Ge-H bond oxidation by H2O2 in water (SiGe cluster model Ge(SiH3)(OH)2-H) (single-step oxidation in 1 M etchant, 3 extra water molecules treated explicitly) was studied in ωB97M-V/SMD//B3LYP-D4 (remark: this method missed its lab check), where its Gibbs free energy of the reactant complex relative to the separated reactants at 25 °C equals 19.7 kJ mol⁻¹ and its Gibbs free energy of the product complex relative to the separated reactants at 25 °C equals -364.3 kJ mol⁻¹.
the aqueous oxidation of the Si-Si bond of SiH(GeH3)(SiH3)-SiH3 (a cluster model of SiGe) by peracetic acid (single-step oxidation in 1 M etchant, 3 extra water molecules treated explicitly) was studied in ωB97M-V/SMD//B3LYP-D4 (remark: this method missed its lab check), where its Gibbs free energy of the reactant complex relative to the separated reactants at 25 °C equals 23.0 kJ mol⁻¹, its Gibbs energy of the transition state relative to the separated reactants (2 Si-O bonds form, Si-Si breaks, O-O breaks and 4 H transfers, 25 °C) equals 114.3 kJ/mol and its Gibbs free energy of the product complex relative to the separated reactants at 25 °C equals -457.6 kJ mol⁻¹.
the aqueous cleavage of the B-O bond of B(OH)2-OSi(OH)3 (a cluster model of borosilicate glass) by NH3 (3 further explicit waters, etchant at 1 mol/L, associative path) was studied in LC-ωPBE-D3(BJ)/SMD//B3LYP-D4 (remark: this method missed its lab check), where its Gibbs free energy of the reactant complex relative to the separated reactants at 25 °C equals 22.6 kJ mol⁻¹, its activation free energy from the separated reactants to the first transition state (B–N bond formation) at 25 °C equals 45.3 kJ mol⁻¹, its G(first intermediate, adduct) − G(separated reactants) at 25 °C equals 3.7 kJ mol⁻¹, its ΔG(TS2, 3 H transfers) vs. separated reactants at 25 °C equals 78.7 kJ mol⁻¹, its ΔG(IM2) relative to isolated reactants (adduct, T = 25 °C) equals 79.9 kJ mol⁻¹ and its ΔG(separated reactants → B-O cleavage TS3) at 25 °C equals 95.5 kJ mol⁻¹.
Within LC-ωPBE-D3(BJ)/SMD//B3LYP-D4, aqueous-phase scission of the silicon–germanium bond in SiHF2-GeH3 (a molecular model for SiGe) by HF (plus 3 explicit H2O, etchant conc. 1 M, proceeding associatively) (remark: this method missed its lab check) is found to have a Gibbs free energy of the reactant complex relative to the separated reactants at 25 °C of 30.3 kJ mol⁻¹, a G(first intermediate, adduct) − G(separated reactants) at 25 °C of 17.9 kJ mol⁻¹, a Gibbs energy at 25 °C of the second transition state, where the silicon–germanium bond breaks, referenced to infinitely separated reactants of 83.2 kJ mol⁻¹, a Gibbs energy of the 2nd intermediate with respect to the infinitely separated reactants at 25 °C (bond ruptured, new group attached to the centre) of 66.0 kJ mol⁻¹, a ΔG(TS3, 2 H transfers) vs. separated reactants at 25 °C of 76.1 kJ mol⁻¹ and a Gibbs free energy of the product complex relative to the separated reactants at 25 °C of -76.8 kJ mol⁻¹.
the aqueous cleavage of the Hf-O bond of Hf(OH)3-OZr(OH)3 (a cluster model of doped or mixed HfO2) by HF with H3O⁺ (route starting with metal binding of the new group, in 1 M pre-associated etchant with 3 extra explicit solvent waters) was studied in r2SCAN-D4/SMD//B3LYP-D4 (remark: this method missed its lab check; includes the metal's uptake of water; the metal may hold too few waters; forms with a further bridge, which can be much lower, were left out), where its Gibbs free energy of the reactant complex relative to the separated reactants at 25 °C equals -113.0 kJ mol⁻¹, its activation free energy from the separated reactants to the first transition state (Hf–F bond formation) at 25 °C equals -103.1 kJ mol⁻¹, its Gibbs free energy of the first intermediate (bond intact, new non-water ligand on the metal) relative to the separated reactants at 25 °C equals -168.6 kJ mol⁻¹, its ΔG(TS2, 2 H transfers) vs. separated reactants at 25 °C equals -121.0 kJ mol⁻¹, its second-intermediate free energy referenced to the free reactants (bond not yet broken, entering group other than water bonded to the metal, 25 °C) equals -176.5 kJ mol⁻¹ and its ΔG(separated reactants → Hf-O cleavage TS3) at 25 °C equals -113.0 kJ mol⁻¹.
Within PBE0-D3(BJ)/SMD//B3LYP-D4, the aqueous cleavage of the Zn-O bond of Zn(OH)(H2O)2-OZn(OH)(H2O)2 (a cluster model of an oxide of In, Ga, Zn or Sn, such as IGZO or ITO) by Cl⁻ (pathway with the entering group first bound to the metal, at 1 M etchant with 3 more explicit waters) (remark: this method missed its lab check; includes the metal's uptake of water; the metal may hold too few waters; forms with a further bridge, which can be much lower, were left out) is found to have a Gibbs free energy of the reactant complex relative to the separated reactants at 25 °C of -11.1 kJ mol⁻¹, an activation free energy from the separated reactants to the first transition state (Zn–Cl bond formation) at 25 °C of 3.9 kJ mol⁻¹, a ΔG of the intermediate vs. separated reactants (bond intact, new ligand other than H2O on the metal, 25 °C) of -36.1 kJ mol⁻¹, a Gibbs energy of the Zn–O cleavage/H-transfer transition state TS2 at 25 °C relative to the reactants at infinite separation of 6.2 kJ mol⁻¹ and a Gibbs free energy of the product complex relative to the separated reactants at 25 °C of -27.5 kJ mol⁻¹.
the aqueous cleavage of the Si-Si bond of Si(OSiH3)(SiH3)(OH)-SiH3 (a cluster model of silicon with oxygen) by water (associative reaction in pure water with 3 more waters included explicitly) was studied in ωB97M-V/SMD//B3LYP-D4 (remark: this method missed its lab check), where its Gibbs free energy of the reactant complex relative to the separated reactants at 25 °C equals 17.3 kJ mol⁻¹, its G(first intermediate, adduct) − G(separated reactants) at 25 °C equals 84.3 kJ mol⁻¹, its ΔG‡ of TS2 (Si–Si scission, 25 °C) measured from the separated reactants equals 87.7 kJ mol⁻¹, its Gibbs energy of the 2nd intermediate with respect to the infinitely separated reactants at 25 °C (bond ruptured, new group attached to the centre) equals 70.6 kJ mol⁻¹ and its Gibbs free energy of the product complex relative to the separated reactants at 25 °C equals -101.7 kJ mol⁻¹.
the Si-C hydrolysis step in acidic wet etching of low-k OSG (modeled by the Si(OH)3-CH3 cluster) with aqueous H3O⁺ (3 additional explicit water molecules, 1 M etchant, dissociative pathway) was studied in DLPNO-CCSD(T)/CBS//B3LYP-D4 plus ωB97M-V/SMD solvation (remark: this method missed its lab check; probably too high, as the hydronium must stay beside the bond), where its Gibbs free energy of the reactant complex relative to the separated reactants at 25 °C equals 29.1 kJ mol⁻¹, its Gibbs energy of the first transition state relative to the separated reactants (Si-C breaks and H transfer, 25 °C) equals 185.5 kJ/mol, its Gibbs energy of the reaction intermediate referenced to the infinitely separated reactants (after bond scission, with no group in its place, 25 °C) equals 139.7 kJ mol⁻¹ and its Gibbs free energy of the product complex relative to the separated reactants at 25 °C equals -44.6 kJ mol⁻¹.